Task: estimate the PBEsol result for Cu diffusion along the Σ13 (31-40)[0001] symmetric tilt grain boundary in hcp Ru (remark: the same calculation in r2SCAN missed its lab check).
Answer: migration barrier of the Cu_Ru–V_Ru complex in the [0001] direction 1.70 eV, migration barrier of the Cu_Ru–V_Ru complex in the [5-720] direction 1.84 eV, energy barrier for Cu interstitial or interstitialcy migration along [0001] 1.76 eV and energy barrier for Cu interstitial or interstitialcy migration along [5-720] 2.12 eV